formula, symmetry, system, functional, remark, result
film of Hf0.5Zr0.5O2 on SiO2-covered Si(001), -, O atom (bonded to 2 Si at 1.62 to 1.69 Å with an angle of 158°; 2.4 Å from the defect's centre; 2.2 Å into the amorphous SiO2 from the SiO2/Hf0.5Zr0.5O2 interface nearest the channel's lower face) at an O vacancy (charge 0; 0.1 Å into the amorphous Hf0.5Zr0.5O2 from the SiO2/Hf0.5Zr0.5O2 interface nearest the channel's lower face) in a stack, HSE06 ΔSCF, atoms' shifts narrowly missed their lab check; one small model of the interface, O 1s core-level shift relative to the same atom in the defect-free structure -0.77 eV
hexagonal molybdenum monophosphide (MoP), "P-6m2, #187", "Bi diffusion via vacancies, occupying the P lattice site, associated with a missing P atom", r2SCAN meta-GGA, this method missed its lab check, activation energy of diffusion at a fixed vacancy concentration 2.44 eV
amorphous ZrF4, -, "reaction Zr* + 4 F* + 3 Hhfac(g) → Zr vacancy + ZrF(hfac)3(g) + 3 HF(g) at a top Zr atom (originally bonded to 6 F), surface area of 1.39 nm² per cell", HSE06-D3(BJ)//r2SCAN+rVV10, r2SCAN+rVV10 missed its lab check on which materials etch; one site of one small amorphous model, overall energy of reaction per atom etched 2.36 eV
La-doped monoclinic Hf0.25Zr0.75O2 (P21/c) with La on 6.25% of cation sites and charge-compensating vacancies on 1.56% of O sites, -, "fully relaxed Zr23Hf7La2O63 supercell, one special quasi-random structure", DFT (PBEsol), not checked against measurements, theoretical band gap (counting any defect levels) 3.5 eV
reaction Ru(Me-amd)2(CO)2* → Ru(CH3NC(CH3)NCH2)(Me-amd)(CO)2* + H* on Ru(10-15) precovered with 5.9 Si per nm², -, "1.69 nm² cell, Me-amd: N,N'-dimethylacetamidinate", r2SCAN+rVV10//rev-vdW-DF2, the same calculation in rev-vdW-DF2 missed its lab check on clean surfaces' barriers; it binds differently on the clean surface, "transition-state energy relative to that on the clean surface, both referenced to the gas phase 3.38 eV"
the reaction Pt(CH3)3(Cp)* → Pt(cyclo[CCHCHCHCH])(CH3)3* + H* on Si-terminated PtSi(011) (axes b < a < c) precovered with 2.5 H per nm², -, 1.58 nm² cell, harmonic transition-state theory on r2SCAN+rVV10//rev-vdW-DF2, "the same calculation in rev-vdW-DF2 missed its lab check on clean surfaces' barriers; any barrier to entering the layer is left out; may be too fast, as any rise to the separated fragments isn't counted", "log10 γ (reaction probability per gas-phase collision with the surface, no blocking by the layer, 300 °C) -1.3"
"bare tetragonal W2N(001), of the β-Mo2N type", -, "ordered monolayer of the thiol C10H5F17S (R-SH → RS* + ½ H2, R = 1H,1H,2H,2H-perfluorodecyl), 2.18 molecules per nm², 2 per cell", BEEF-vdW on rev-vdW-DF2 geometries, this kind of calculation missed its lab check; such changes were mostly too negative, coating-induced work function change -0.37 eV
hexagonal titanium (Ti), "P63/mmc, #194", "migration of the He interstitial, slowest diffusion direction, parallel to the (001) plane", RPBE + harmonic transition-state theory on rescaled r2SCAN geometries and vibrations, not checked against measurements, "log10 diffusivity (m²/s, T = 100 °C) -9.5; log10 diffusivity (m²/s, T = 400 °C) -7.8; log10 diffusivity (m²/s, T = 800 °C) -7.1; Arrhenius activation energy Ea of diffusion at 400 °C 0.26 eV; log10 D0 (D0 in m²/s, T = 400 °C) -5.9"
hexagonal zinc(II) oxide (ZnO), "P63mc, #186", "hexagonal wurtzite, compressive loading parallel to [2-1-10], cell otherwise free to deform", r2SCAN meta-GGA, -, tensile modulus at low strain 120 GPa
surface reaction SiH4(ads) → SiH3(ads) + H(ads) on Co/Si-terminated CoSi(100) initially covered with CH2CHCH2 at 3.4 per nm², -, in-plane cell area 1.17 nm², harmonic transition-state theory on RPBE//rev-vdW-DF2, "the layer rearranges into a higher form than its reference, and a lower one may exist", "log10 of the reverse rate constant in s⁻¹ at 300 °C, per site at unit coverages 11.6; log10 γ (reaction probability per gas-phase collision with the surface, no blocking by the layer, 300 °C) -5.8"
bare β-Ga2O3(010), -, "C atom (in C2H6N; bonded to 3 H and N; C-N 1.40 Å) of reacted SiH(NMe2)3 (split into C4H12N2Si (on Ga and O), H (on Ga) and C2H6N (on Ga)), coverage 0.73 per nm²", r2SCAN+rVV10, "the surface is metastable, as it has a lower form; other products may be lower", length of the shortest carbon–hydrogen bond 1.09 Å; maximum C–H bond length 1.20 Å; height above the topmost non-hydrogen atom of the adsorbate-free surface 2.0 Å
near-interfacial V_N (O added) in Si3N4/Si(001), -, "z = 0.3 Å into amorphous Si3N4, with z = 0 at interface 1", HISS, one site in one model; a nearby site is lower; a lower state of another sort isn't counted; the defect moves or rebonds away from this site; includes a wider rearrangement of the stack; its depth differs with its charge; not checked against measurements, "binding energy of O relative to a free O atom (positive if bound), charge state +1 before and after binding 11.04 eV; BE relative to gas-phase atomic O (EF − EV = 0 in Si, positive = favorable binding) 11.04 eV"